Compound	Symmetry	Theory	Bulk modulus [GPa]	experiment
Al	Fm-3m	PBE	77	bulk modulus = 75 GPa (293 K)
TiAgIr2	P4/mmm	PET-OMAD-S (machine-learned potential)	242	-
W3Nb2	R-3m	PBEsol	262	-
Al1 B1 N2	P-4m2, no. 115	PBEsol	268	-